Within LMBJ, Al4AsBi3 (Pmm2) is found to have an effective mass of electrons of 0.04 mₑ.
CaO2 (calcium dioxide) (Immm) (at 10 GPa) was studied in PBEsol (remark: without LO-TO splitting), where its highest phonon wavenumber at q = 0 (without LO–TO splitting) equals 946 cm-1.